Compound	Case	Theory	Remark	Result
4-atom Fe nucleus on a Co(0001) substrate	lowest flat-lying form	RPBE	-	min. d(Fe–Fe), intracluster 2.52 Å; nearest-neighbour distance to surface Co 2.31 Å; Σq_Bader over the cluster atoms 0.59 e; cluster-projected net spin moment, Hirshfeld scheme 12.5 μ_B; cluster–substrate binding energy excluding the relaxation of the detached cluster (positive = bound) 8.54 eV
amorphous SiO2 with 4.1 OH groups/nm²	surface O atom (bonded to Si, and to Ru of the adsorbate; 0.5 Å below the adsorbate-free surface's top heavy atom; one of 2 alike) beside the adsorbed product of the step O-H* + O-Ru(C5H5)* → (O)2Ru* + CpH (earlier: RuCp2 binds at O-H and loses Cp as CpH), coverage 0.69 per nm²	HSE06 ΔSCF on r2SCAN+rVV10 geometries	its lab check passed, but had no case like this; one small patch, and a learned potential made the glass; the surface is metastable, as it has a lower form; the product may have lower forms	O 1s core-level binding energy (CLBE, from the surface's pre-adsorption vacuum level, aligned to one measured peak) 536.97 eV; O 1s core-level shift with respect to the substrate line -1.20 eV
the gas-phase oxidative addition Pt(CH3)2(CO)2 + Cl2 → Pt(CH3)2Cl2(CO)2	-	PW6B95-D3(BJ)//ωB97X-D3(BJ)	the same calculation in ωB97M-V missed its lab check on transition metals' reaction enthalpies	reaction enthalpy ΔHr (298 K) -141.2 kJ mol⁻¹
polar Pca2₁ phase of ZrO2 with 12.5 cat.% Gd and F on 6.25% of anion sites	stress-free, one quasi-random Zr28Gd4O60F4 cell, uniform polarization reversal with oxygen crossing the cation planes, through Pbcm	DFT-PBEsol	the same calculation in r2SCAN+rVV10 missed its lab check; real films switch at far lower fields	Ec (intrinsic, max. path slope, forward) 14.4 MV/cm; intrinsic Ec from the steepest slope of the path (backward) 14.4 MV/cm
Ti–O bond cleavage in Ti(OH)F2-OTi(OH)3 (a cluster model of TiO2) by HF2⁻ in aqueous solution	3 further explicit waters, etchant at 1 mol/L, a path on which the metal first binds the new group	PBE0-D3(BJ)/SMD//B3LYP-D4	this method missed its lab check; includes the metal's uptake of water; the metal may hold too few waters; forms with a further bridge, which can be much lower, were left out	G(reactant complex) − G(separated reactants) at 25 °C -17.9 kJ mol⁻¹; first transition-state free energy with respect to infinitely separated reactants (titanium–fluorine bond formation and hydrogen transfer, 25 °C) 8.9 kJ mol⁻¹; ΔG for forming the first intermediate, with the bond unbroken and a new non-water ligand on the metal, from the separate reactants at 25 °C -37.0 kJ mol⁻¹; G(TS2) − ΣG(isolated reactants) for the Ti–F bond-forming step at 25 °C -10.3 kJ mol⁻¹; G_rel of intermediate 2 after coordination of a new non-water ligand to the metal and before bond cleavage (25 °C, reference: separated reactants) -62.2 kJ mol⁻¹; Gibbs free energy change at 25 °C from the separated reactants to the third transition state (2 H transfers) -4.0 kJ mol⁻¹
gaseous Sc(OAc)3	name: tris(acetato)scandium	ωB97M-V//ωB97X-D3(BJ)	-	O 2p AO contribution to the ionized MO (vertical ionization) 96 %; r_rms of the orbital vacated on vertical ionisation 2.4 Å
interstitial B in amorphous Ti42Si8N50	relaxed from the largest voids, mean over sites	PBEsol on r2SCAN geometries	the same calculation in r2SCAN missed its lab check; a learned potential made the glass; other atoms move most in some hops; some hops don't start from their lowest state; single hops understate the barrier to diffusion	lowest barrier for a single hop 1.31 eV; insertion energy at the transition state of the easiest hop, with respect to bulk B 1.31 eV
bare Cu(111)	F atom (bonded to Sn, and to Cu of the surface; one of 3 alike) of intact adsorbed SnF4, coverage 1.14 per nm²	RPBE ΔSCF on r2SCAN+rVV10 geometries	not checked against measurements; partly dissociated, with a bond stretched by over 18%	F 1s BE shift (after adding the work function of the surface without adsorbates, reference: F attached to Sn in SnF4 vapor) -4.51 eV
amorphous Ga-Zn oxide (Ga:Zn = 2:1)	Ga atom (bonded to 4 O at 1.84 to 1.86 Å) (the lower in coupling of 2 such), defect-free, quenched sample 3	DFT-r2SCAN	such values missed their lab check; a learned potential made the glass	⁷¹Ga NMR quadrupolar coupling parameter C_Q 5.5 MHz; quadrupole asymmetry parameter η 0.86
substitutional Ti replacing one N atom at a depth of 4.3 Å beneath the TiN(100) surface	Ti relaxes off the site	BEEF-vdW on rescaled rev-vdW-DF2 geometries	the same calculation in rev-vdW-DF2 missed its lab check on pure metals; run without spin, though it may be magnetic	E_subst(Ti_N) relative to Ti(s) and NH3(g) − 3/2 H2 8.37 eV
baddeleyite (ZrO2)	yttrium incorporated on the zirconium sublattice adjacent to a hydrogen interstitial defect (Y_Zr–H_i), charge -1, spin 1/2, about C1 symmetry, nucleus: Zr with 7 O at 2.08 to 2.26 Å, 3.24 Å from the atom with the most spin	DFT-HSE06	hardly checked against measurements for such a metal; this charge is never the stable one; the orbital term is left out, and may be large; the isotropic part lacks core polarization	⁹¹Zr anisotropic hyperfine coupling constant b (A∥ = a + 2b) -6.19 MHz
amorphous Hf2Si2O5N2	reaction Si-O + HCl → Si-Cl + H-O of one molecule with one Si-O bond, at one 1.67 Å bond picked as typical, with the attacked Si bonded to 2 O and 2 N, and the leaving O to 2 Si at an angle of 129° to the bond	r2SCAN on r2SCAN+rVV10 geometries	the same calculation in r2SCAN+rVV10 missed its lab check on reaction energies; a learned potential made the glass; other bonds change too; the search is unsure in glasses with a metal	reaction energy ΔE referenced to the isolated molecule and the bare glass, negative if favorable 1.19 eV